First-principles data

Compound & Space group & Theory & Result \\
\hline
YHf$_{2}$F$_{11}$ & No. 72 & DFT (r2SCAN) & Y RMS displacement per axis at 0 K 0.034 Å; Hf RMS displacement per axis at 0 K 0.028 Å; F RMS displacement per axis at 0 K 0.067 Å \\
CaSi$_{2}$B$_{2}$O$_{8}$ & No. 2 & DFT (r2SCAN) & Ca RMS displacement per axis at 0 K 0.053 Å; Si RMS displacement per axis at 0 K 0.040 Å; B RMS displacement per axis at 0 K 0.050 Å; O RMS displacement per axis at 0 K 0.048 Å \\
CuFeAlO4 & P4122 & r2SCAN+U & Cu RMS displacement per axis at 0 K 0.047 Å; Fe RMS displacement per axis at 0 K 0.039 Å; Al RMS displacement per axis at 0 K 0.043 Å; O RMS displacement per axis at 0 K 0.051 Å \\
Ho$_{3}$ScO$_{6}$ & No. 148 & DFT (r2SCAN) & Ho RMS displacement per axis at 0 K 0.029 Å; Sc RMS displacement per axis at 0 K 0.039 Å; O RMS displacement per axis at 0 K 0.054 Å \\
YSc$_{3}$O$_{6}$ & No. 206 & DFT (r2SCAN) & Y RMS displacement per axis at 0 K 0.035 Å; Sc RMS displacement per axis at 0 K 0.040 Å; O RMS displacement per axis at 0 K 0.054 Å \\
MgSbF$_{5}$ & No. 14 & DFT (r2SCAN) & Mg RMS displacement per axis at 0 K 0.052 Å; Sb RMS displacement per axis at 0 K 0.036 Å; F RMS displacement per axis at 0 K 0.068 Å \\
YRhO$_{3}$ & No. 62 & DFT (r2SCAN) & Y RMS displacement per axis at 0 K 0.036 Å; Rh RMS displacement per axis at 0 K 0.029 Å; O RMS displacement per axis at 0 K 0.054 Å \\
β-K2SO4-type barium orthosilicate & - & DFT (r2SCAN) & Ba RMS displacement per axis at 0 K 0.038 Å; Si RMS displacement per axis at 0 K 0.042 Å; O RMS displacement per axis at 0 K 0.065 Å \\